Calculated properties

* h-BN (space group P63/mmc), vacancy of N, at the measured lattice, charge +1, atom: B with 2 N at 1.41 to 1.42 Å, 1.5 Å from the defect: HSE06 ΔSCF on r²SCAN geometries (remark: such values missed their lab check, which had only other elements) B 1s binding energy shift with respect to the pristine bulk 1.67 eV